NaSmO2 (I41/amd): calculated and measured properties

Lattice constant c: calculated: PBEsol 10.52 Å | measured: 10.64 Å (tetragonal α-LiFeO2 structure)
Lattice constant a: calculated: PBEsol 4.659 Å | measured: 4.697 Å (tetragonal α-LiFeO2 structure)